According to LAK, hexagonal LiPt (P-6m2) (geometry optimized at the r²SCAN level) has a ballistic conductance per area (across the (0001) plane) of 0.242 ×10¹⁵ S/m², a ballistic conductance per area (across the (10-10) plane) of 0.899 ×10¹⁵ S/m², a ballistic conductance per area (across the (11-20) plane) of 0.948 ×10¹⁵ S/m² and a ballistic conductance per area (across the (10-11) plane) of 0.803 ×10¹⁵ S/m². According to r2SCAN+rVV10, the reaction O-H* + MoCl5 → O-MoCl4* + HCl at a full inhibitor layer of CF3COOH (bound by CF3COOH + OH* → C2O2F3* + H2O; 3.4 per nm²) on amorphous SiO2 with 4.1 OH per nm² (1.45 nm² cell) (remark: not checked against measurements; a higher saddle may lie on the way; one patch of a glass that a learned potential made; the slab has a lower form) has a transition-state energy (relative to the separated reactants) of 1.74 eV, an activation barrier (from the adsorbed state) of 2.42 eV and a shift of the transition-state energy by the inhibitor (inhibited less uninhibited surface, each at its best site) of 2.15 eV. According to dielectric-dependent range-separated hybrid r2SCAN, F on N's site in free-standing monolayer h-BN (remark: the conduction band edge is a weakly bound state; such values missed their lab check) has a transition level below conduction band (+2/+1) of 6.54 eV, a transition level below conduction band (+1/0) of 6.41 eV and a transition level below conduction band (0/-1) of 0.99 eV. According to r2SCAN on HSE06 geometries, an aluminum–nitrogen divacancy (VAl–VN) in w-aluminum nitride (charge -1, spin 1/2, about Cs symmetry, nucleus: Al with 4 N at 1.85 to 1.91 Å, 3.03 Å from the atom with the most spin, mean of 2 alike) has a quadrupole coupling eQVzz/h of ²⁷Al of -3.31 MHz and a net spin on the atom (in its Voronoi cell) of 0.005 electrons. According to scalar-relativistic ωB97M-V, the beryllium–gold neutral-atom pair in isolation (lowest state found, classical two-body scattering using the repulsive portion of V(R), COM collision energy) (remark: not checked against measurements) has a momentum-transfer cross section (at 100 eV) of 2.51 Å², a momentum-transfer cross section (at 300 eV) of 1.42 Å², a momentum-transfer cross section (at 1000 eV) of 0.658 Å² and a momentum-transfer cross section (at 3000 eV) of 0.290 Å². At the r2SCAN+rVV10 level, a surface O atom (bonded to 2 Ir, and to Ru of the adsorbate; 0.4 Å above the adsorbate-free surface's top heavy atom) beside the adsorbed product of the step RuCp2 → Ru(C5H5)* + C5H5* on Ir(111) with a quarter monolayer of O adsorbed at fcc hollows in a (2×2) pattern (coverage 0.98 × 10¹⁴ cm⁻²) (remark: the product may have lower forms) shows a shortest bond length O-Ir of 2.07 Å, a longest bond length O-Ir of 2.10 Å and a bond length O-Ru (to the adsorbate) of 1.98 Å. At the r2SCAN ΔSCF level, the O atom (of those within 4 Å) whose 1s level changes most at interstitial H (charge -1) in amorphous In-Ga-Zn oxide (In:Ga:Zn = 1:2:1) (remark: not checked against measurements; a learned potential made the glass; most sites include a lasting rearrangement of the glass; most sites probably have a lower form) shows a scatter (1σ) of the core-level O 1s binding-energy shift (over 15 sites) of 0.40 eV. At the harmonic transition-state theory on r2SCAN+rVV10//rev-vdW-DF2 level, Al(C2H5)2I* → Al(C2H5)I* + C2H5* on Al-terminated θ-CuAl2(001) (remark: the same calculation in rev-vdW-DF2 missed its lab check on barriers) shows a log10 of the forward rate constant in s⁻¹ (200 °C) of 9.2, a log10 of the forward rate constant in s⁻¹ (300 °C) of 9.7, a log10 of the forward rate constant in s⁻¹ (400 °C) of 10.0, a log10 of the backward rate constant in s⁻¹ (300 °C, per site at unit coverages) of 9.1 and a log10 of the reaction probability per collision from the gas (300 °C) of 0.0. At the RPBE//rev-vdW-DF2 level, RhCl3* + B* -> RhCl2* + BCl* on Rh (111) (remark: this method puts whole depositions too far uphill) shows a reaction energy (each species adsorbed separately) of -0.87 eV. At the r2SCAN ΔSCF level, the tin-vacancy pair (SnIn–VZn) in monoclinic IGZO (InGaZnO4) (P2/m) (Ga and Zn ordered in rows, charge -1, on the In site with 6 O at 2.17 to 2.23 Å, atom: Sn with 6 O at 2.02 to 2.16 Å, part of the defect) (remark: such values missed their lab check, which had only other elements) shows a core-level Sn 3d binding-energy shift (relative to Sn on Ga's site at charge +1) of -0.95 eV, an initial-state part of the Sn 3d shift (relative to Sn on Ga's site at charge +1) of -0.93 eV and a final-state (screening) part of the Sn 3d shift (relative to Sn on Ga's site at charge +1) of -0.02 eV. According to transition-state theory on rev-vdW-DF2//r2SCAN+rVV10, the reaction butanal → C4H8O* (in which its C bonds to the surface's N) on clean TiN (100) facet (lateral cell area 1.16 nm², under 10 Pa of gas) (remark: this method missed its lab check on sticking probabilities; the path was followed in a higher electronic state; with estimated vibrations) has a log10 of the rate constant of the reaction from the adsorbed state in s⁻¹ (250 °C) of 8.5. According to optB88-vdW//rev-vdW-DF2, Al(CH3CH(CH2)CH3)2(CH2CHCH2) adsorbed on Al/Ni-terminated NiAl(110) (remark: the same calculation in rev-vdW-DF2 missed its lab check; some starts fell apart, so it may be short-lived) has an adsorption energy (negative if bound) of -1.55 eV and a formation energy (against Al(s), CH4(g) and H2(g)) of 6.69 eV. At the RPBE level, a substitutional silicon atom (SiTa) in cubic tantalum (Ta) (Im-3m) (remark: the same calculation in PBEsol missed its lab check) shows an isotropic principal value of the elastic dipole (positive if it expands the crystal) of -5.8 eV. According to rev-vdW-DF2, solid Zr(C7H7)2Cl2 (C7H7 has SMILES C=Cc1cc[cH-]c1) (molecular crystal in the C2/c structure, primitive cell of 2 formula units) (remark: this method missed its lab check on differences between like compounds; this functional's sublimation energies depend on the pseudopotentials) has a static sublimation energy (no vibrations) of 134.6 kJ/mol, a sublimation enthalpy at 298 K of 129.9 kJ/mol, an energy to separate the crystal into unrelaxed molecules of 144.1 kJ/mol and an energy change of a free molecule on relaxing from its shape in the crystal of -9.5 kJ/mol. At the HSE06-D3//r2SCAN+rVV10 level, CH4/a-HfO2 (6.7 F nm⁻²) (coverage 0.84 × 10¹⁴ cm⁻², molecular state) (remark: not checked against measurements; one small patch, and a learned potential made the glass; the surface is metastable, as it has a lower form) shows an adsorption energy (negative if bound) of -0.33 eV. According to RPBE on r2SCAN geometries, ruthenium hopping between interstitial positions in hexagonal zirconium diboride (ZrB2) (P6/mmm) (remark: not checked against measurements; may not be converged with the cell's size) has a solution energy at the highest saddle (against bulk Ru) of 10.90 eV. At the r²SCAN level, Si at the Σ5 (001) twist grain boundary in fcc Cu (one solute atom per 0.64 nm²) (remark: this method missed its lab check) shows a segregation energy from a substitutional site in bulk Cu (negative if bound) (most stable site) of -0.14 eV. According to PBEsol at r2SCAN's lattice, the vacancy-hydrogen pair (Vac_O–H_i) in tetragonal hafnium silicate (HfSiO4) (I41/amd) (charge -1, C1 symmetry, local vibrational mode: the highest of 2) has a harmonic wavenumber of 1442 cm-1. According to transition-state theory on HSE06-D3(BJ)//r2SCAN+rVV10, the reaction WF5* + H2 → WHF4* + HF on non-crystalline Al2O3 with 7.2 OH nm⁻², on which O-H* + WF6 → O-WF5* + HF has taken place (lateral cell area 1.11 nm², under 10 Pa of gas) (remark: not checked against measurements; one patch of a glass that a learned potential made; the precursor's own reaction is doubtful; the slab has a lower form) has a Arrhenius activation energy of the reaction from the adsorbed state (250 °C) of 1.72 eV, a log10 of the rate constant of the reaction from the adsorbed state in s⁻¹ (250 °C) of -5.6, a log10 of the reverse rate constant in s⁻¹ (250 °C) of 3.1, a Arrhenius activation energy of desorption of the gaseous product (250 °C) of 0.75 eV, a log10 of the rate constant of desorption of the gaseous product in s⁻¹ (250 °C) of 8.6 and a log10 of the reaction probability per collision (250 °C) of -18.8. At the ωB97M-V/SMD//B3LYP-D4 level, the aqueous cleavage of the Si-C bond of Si(OH)3-CH2SiH3 (a cluster model of SiC or SiCO) by HF with H3O⁺ (3 further explicit waters, etchant at 1 mol/L, its parts already together, dissociative path) (remark: this method missed its lab check; no saddle was found, so a constrained structure stands in for it) shows an electronic energy of the second transition state relative to the separated reactants (Si-C breaks) of 98.5 kJ/mol and an electronic energy of the third transition state relative to the separated reactants (Si-F forms and 2 H transfers) of 59.0 kJ/mol. At the RPBE ΔSCF on r2SCAN+rVV10 geometries level, a Mo atom (in ClMoO2; bonded to 2 O and Cl, and to 3 Mo of the surface) of reacted MoO2Cl2 (split into ClMo (on Mo), 2 × O (on Mo) and Cl (on Mo)) on bare Mo(110) (coverage 0.89 per nm²) (remark: not checked against measurements; other products may be lower; less sure for a transition metal in a compound) shows a core-level Mo 3d5/2 binding-energy shift (relative to Mo bonded to 2 O and 2 Cl in gaseous MoO2Cl2, after adding the adsorbate-free surface's work function) of -6.94 eV. According to r2SCAN+rVV10, octafluorocyclobutane adsorbed on bare Co(0001) (coverage 1.19 × 10¹⁴ cm⁻², molecular state) has a deformation energy of the surface of 0.00 eV, a deformation energy of the adsorbate of 0.01 eV, an interaction energy of the deformed adsorbate and surface of -0.41 eV and a nonlocal dispersion term of the adsorption energy of -0.34 eV. At the r2SCAN+rVV10 level, magnesium-doped wurtzite BeO (25% of cation sites) (relaxed lattice parameters and positions (zero stress), one Be36Mg12O48 SQS, no configurational averaging) shows a volume per cation site of 15.77 Å³, a c/a ratio of 1.584 and a mean internal parameter u of 0.3846. According to transition-state theory on r2SCAN+rVV10, the reaction Ti(NMe2)4 → C8H23N4Ti* + H* (by C-H scission; Ti(NMe2)4 = tetrakis(dimethylamido)titanium) at a full inhibitor layer of (dimethylamino)trimethylsilane (bound by SiMe3(NMe2) → SiC5H14N* + ½ H2; 1.9 per nm²) on clean Ru(0001) surface (lateral cell area 1.57 nm², under 10 Pa of gas) (remark: not checked against measurements; assumes that the H is carried off; the inhibitors move aside, over an unknown barrier; with estimated vibrations) has a log10 of the net rate per site in s⁻¹, ignoring competing reactions (150 °C) of -12.1, a log10 of the net rate per site in s⁻¹, ignoring competing reactions (250 °C) of -11.1 and a log10 of the net rate per site in s⁻¹, ignoring competing reactions (350 °C) of -10.4. At the harmonic transition-state theory on r2SCAN+rVV10//rev-vdW-DF2 level, the reaction Mo(N(CH3)2)3(NH)* + H* → Mo(N(CH3)2)2(NH)* + HN(CH3)2* on Mo/N-terminated β-Mo2N(001) (remark: the same calculation in rev-vdW-DF2 missed its lab check on barriers; the saddle is only one stage's, and another may be higher; DFT didn't follow the whole path) shows a log10 of the forward rate constant in s⁻¹ (200 °C, per site at unit coverages) of -3.0, a log10 of the forward rate constant in s⁻¹ (300 °C, per site at unit coverages) of -0.4, a log10 of the forward rate constant in s⁻¹ (400 °C, per site at unit coverages) of 1.5 and a log10 of the backward rate constant in s⁻¹ (300 °C, per site at unit coverages) of 2.1. According to r2SCAN-D4/SMD//B3LYP-D4 with no outer waters, the aqueous conversion of [Sr(NO3)(H2O)8]⁺ (capped square antiprismatic, singlet, ligand bound by 1 O) to [Sr(NO3)(H2O)7]⁺ (tricapped trigonal prismatic, singlet, ligand bound by 2 O) (balanced by liquid water; ligand, in any protonation state: nitrate) (remark: not checked against measurements) has a standard Gibbs energy change at 25 °C of -13.1 kJ/mol. According to scalar-relativistic r2SCAN, the iron–ruthenium neutral-atom pair in isolation (collision: head-on, energy: CM frame, electronic state: lowest found) (remark: not checked against measurements) has a distance of closest approach (at 1 eV) of 1.614 Å, a distance of closest approach (at 3 eV) of 1.541 Å, a distance of closest approach (at 10 eV) of 1.393 Å, a distance of closest approach (at 30 eV) of 1.220 Å, a distance of closest approach (at 100 eV) of 1.003 Å and a distance of closest approach (at 300 eV) of 0.799 Å. According to harmonic transition-state theory on RPBE//rev-vdW-DF2, the reaction Ni(iPr-amd)* → Ni* + iPr-amd* on Ni/Si-terminated NiSi(111) (iPr-amd: N,N'-diisopropylacetamidinate) (remark: DFT didn't follow the whole path) has a log10 of the forward rate constant in s⁻¹ (200 °C) of -1.6, a log10 of the forward rate constant in s⁻¹ (300 °C) of 0.9, a log10 of the forward rate constant in s⁻¹ (400 °C) of 2.6 and a log10 of the backward rate constant in s⁻¹ (300 °C, per site at unit coverages) of 4.3. At the transition-state theory on rev-vdW-DF2//r2SCAN+rVV10 level, the reaction ZrCl4 → ZrCl3* + Cl* at a full inhibitor layer of (dimethylamino)trimethylsilane (bound by SiMe3(NMe2) → SiC5H14N* + ½ H2; 2.0 per nm²), less one molecule per cell, on clean W(110) surface (lateral cell area 1.48 nm², under 10 Pa of gas) (remark: not checked against measurements; with estimated vibrations) shows a Arrhenius activation energy of the reaction from the adsorbed state (250 °C) of 0.39 eV, a log10 of the rate constant of the reaction from the adsorbed state in s⁻¹ (250 °C) of 9.3, a log10 of the reverse rate constant in s⁻¹ (250 °C) of 12.6 and a log10 of the forward rate per site in s⁻¹, ignoring the reverse reaction (250 °C) of 4.2. At the transition-state theory on PBE0-D3(BJ) level, the gas-phase reaction TiI4 + H2S → TiI3(SH) + HI (remark: not checked against measurements; the barrier from the reactants' complex may be much higher) shows a log10 of the rate per molecule in s⁻¹ under 100 Pa of the co-reactant (200 °C) of -4.1, a log10 of the rate per molecule in s⁻¹ under 100 Pa of the co-reactant (300 °C) of -2.8 and a log10 of the rate per molecule in s⁻¹ under 100 Pa of the co-reactant (400 °C) of -1.8. At the transition-state theory on rev-vdW-DF2//r2SCAN+rVV10 level, the reaction SiH2Cl2(g) → SiHCl2* + H* (dissociative adsorption; SiHCl2 goes to the C atom and H to the Si atom) at two bonded surface atoms (bare Si and bare C) on otherwise H-saturated 4H-SiC(11-20) (1.07 nm² slab cell) (remark: r2SCAN+rVV10 missed its lab check on barriers) shows a log10 of the rate of crossing the barrier in s⁻¹ (from the gas at 1 Torr, per free site, 1100 °C) of 2.0, a log10 of the rate of crossing the barrier in s⁻¹ (from the gas at 1 Torr, per free site, 1350 °C) of 2.0, a log10 of the rate of crossing the barrier in s⁻¹ (from the gas at 1 Torr, per free site, 1600 °C) of 2.0, a log10 of the rate constant of crossing the barrier in s⁻¹ (from the adsorbed state, 1100 °C) of 11.4 and a log10 of the rate constant of crossing the barrier in s⁻¹ (from the adsorbed state, 1350 °C) of 11.5. According to binary-encounter-Bethe (BEB) theory on Hartree-Fock orbitals with an ωB97M-V threshold, gaseous TiMeF2 (name: difluoro(methyl)titanium) (remark: not checked against measurements; Hartree-Fock's electronic state may differ from DFT's) has a total electron-impact ionization cross section at 70 eV of 7.67 Å², a total electron-impact ionization cross section at 100 eV of 7.88 Å², a total electron-impact ionization cross section at 200 eV of 6.83 Å², a total electron-impact ionization cross section at 500 eV of 4.33 Å² and a total electron-impact ionization cross section at 1000 eV of 2.72 Å².